Computed values

compound & symmetry & theory & average DOS within approximately ±0.4 eV of the Fermi level [states/eV per atom] \\
\hline
YAuAgAl & Imm2 & r2SCAN meta-GGA & 0.364 \\